Calculated properties

Task: estimate the DFT (r2SCAN) result for double perovskite Ba₂CdTeO₆.
Answer: effective mass of electrons 0.26 m_0